Within ωB97M(2)//PBE0-D3(BJ), the gas-phase reaction Ge(tBu)4 → GeH(tBu)3 + Me2C=CH2 (remark: not checked against measurements) is found to have an enthalpy of activation, ΔH‡, at T = 298 K for one step of 399.4 kJ mol⁻¹.